At the GGA-PBE level, La2Pd5Au5 (P-3m1, No. 164) shows a N(E) within ~0.4 eV of E_F of 0.431 states/eV per atom. At the HSE06@PBE level, a freestanding sheet of SnGeSe4 shows a calculated band gap E_g of 0.78 eV. According to HSE03, Sc5InN6(100) surface (C2/m, No. 12) (4.8-Å-thick slab) has a calculated band gap E_g of 0.00 eV. According to GGA-PBE, the (110) surface of orthorhombic tridymite (SiO2) (C2221) (4.4 Å film) has a surface formation energy of 0.51 J/m2. As measured, SiO2 (phase not stated) has a mean surface energy of 0.287 J/m². At the PET-OMAD-S (machine-learned potential) level, Hf3CN2 (I4/mmm) shows a bulk elastic modulus of 252 GPa. According to PW91, a neutral W vacancy in Ta2WC3 (P21/m) (24-atom cell, from the pure elements) (remark: doubtful: it includes the strain energy of another functional's geometry) has a ΔE_f of 0.91 eV. According to optB88-vdW, C substituting for N (site 1 of 2) in BN (P-6m2) (1 in 24) (remark: doubtful: it includes the strain energy of another functional's geometry) has a ΔE_sub of 4.27 eV. At the r²SCAN level, a neutral interstitial hydrogen atom (H_i) in Mg2SSe (R3m, No. 160) (supercell size: 32 atoms) (remark: doubtful) shows a maximum local spin moment of 0.567 μ_B. At the PET-OMat-S (machine-learned potential) level, a neutral S-on-P antisite in Au3PS3 (R3c) (28-atom cell, from the pure elements) shows a ΔE_f of 1.33 eV. At the DFT-LDA level, anatase IrO2 (I41/amd) (remark: doubtful: it includes the strain energy of another functional's geometry) shows an E_f of -0.87 eV/atom. In experiments on IrO2 (P42/mnm), the formation enthalpy is -242 kJ/mol. According to GGA-PBEsol, Mg3ZnSiGeO8 (P3m1, No. 156) has a one-third of the trace of the high-frequency dielectric tensor of 3.265, a static refractive index n(0) averaged over directions of 1.807 and an optical birefringence (extraordinary minus ordinary) of -0.013. At the r²SCAN level, HfTiNi2Sn2 (Pmn2_1, No. 31) shows an isotropic aggregate V_S of 3.005 km/s and a θ_D from elastic constants of 379.4 K. According to r²SCAN, Ga2Al2P3As (Cm, No. 8) has a calculated band gap E_g of 1.73 eV. According to WC, a neutral phosphorus-on-indium antisite defect (P_In) in InGaP2 (Pmn2_1, No. 31) (biaxially strained by -2.25% in the (001) plane, cell of 32 atoms) has a calculated largest E_g near the Fermi energy of 0.206 eV and a calculated HOMO-LUMO gap of 0.139 eV. Experiment gives undoped InGaP2 (phase not stated) a band gap of 1.8 eV. According to r²SCAN, the (110) surface of rock-salt KCl (Fm-3m) (6.8 Å film) has a surface formation energy of 0.31 J/m2. Experimentally, KCl (Fm-3m) has a surface energy of 0.11 J/m² (298 K). At the optB88-vdW level, a freestanding sheet of GeGaSbTe4 (R3m, No. 160) (2L) (remark: doubtful) shows a work function of 5.15 eV. At the SevenNet-0 (machine-learned potential) level, HfTaTi2O8 (C2/m, No. 12) shows an E_f of -3.11 eV/atom. According to GGA-PBE, Ba2HfO4(001) surface (I4/mmm, No. 139) (6.8-Å-thick slab) has a surface formation energy of 0.52 J/m2. According to HSE06+D3(BJ), ZrTiO4(100) surface (Pmn2_1, No. 31) (7.8-Å-thick slab) has a VBM depth below vacuum of 8.40 eV. According to GGA-PBE, Ge5Si (I-4m2, No. 119) (remark: doubtful: the gap is so narrow that the bands may be crossed or inverted) has a calculated E_g^dir of 0.144 eV. At the SevenNet-l3i5 (machine-learned potential) level, KGdOSe (R3m, No. 160) shows an atomic volume of 22.8 Å3/atom. At the r²SCAN level, Si substituting for As (site 1 of 3) in Mo2PAs3 (Cm) (16.7% Si) shows a N(E) within ~0.4 eV of E_F of 0.306 states/eV per atom. At the GGA-PBEsol level, Er substituting for In in InAl3O6 (R3) (1 in 4) shows an a of 4.980 Å, a c lattice constant of 13.29 Å, a mean dopant-site bond length (CN = 6) of 2.244 Å and a change in average atomic volume of 0.370 %. According to WC, a neutral vacant zinc site (Va_Zn) in Mg3ZnO4 (Pm-3m, No. 221) (supercell size: 32 atoms) (remark: doubtful: the moment doesn't fit the electron count, so bands are partly filled on this k-mesh) has a M_tot per cell of 1.817 μ_B and a maximum local spin moment of 0.118 μ_B.